Simulation summary

[DFT (PBE)] As1 Fe1 Os1 Sb3 [#6], uniaxial [010] strain of -3%: volume = 19.9 Å^3/atom